Computed values

Crystal & Symmetry & Method & Plasma frequency [eV] & Rms Fermi velocity [×10⁵ m/s] & Resistivity times mean free path [×10⁻¹⁶ Ω m²] & Lowest plasma frequency [eV] & Highest plasma frequency [eV] & Resistivity times mean free path along best axis [×10⁻¹⁶ Ω m²] \\
\hline
Mo1 Nb1 Se5 & P2$_1$/m & r2SCAN+rVV10 & 1.93 & 4.05 & 53.8 & 0.49 & 3.14 & 20.3 \\
LaRhIn & P21/m & r2SCAN & 2.60 & 3.11 & 24.3 & 1.76 & 3.68 & 12.6 \\
Cu5AuGa2 & I4/mmm & r2SCAN & 8.05 & 10.6 & 8.29 & 7.79 & 8.17 & 8.22 \\
Ba1 Sb1 Sn2 Sr1 & Imm2 & r2SCAN+rVV10 & 2.57 & 4.97 & 39.5 & 2.40 & 2.83 & 34.0 \\
Eu1 Gd1 Se2 & R$\bar{3}$m & r2SCAN+rVV10 & 3.97 & 6.17 & 20.0 & 3.34 & 4.26 & 17.8 \\
Ag3 Bi8 S13 & C2/m & r2SCAN+rVV10 & 1.64 & 4.04 & 85.0 & 0.37 & 2.64 & 37.3 \\
Ti2Nb5Ru & Pbam & r2SCAN & 5.15 & 3.79 & 7.39 & 3.88 & 6.09 & 5.16 \\
LaAm3N4 & Cmmm & r2SCAN & 1.84 & 1.95 & 30.3 & 1.39 & 2.25 & 20.3 \\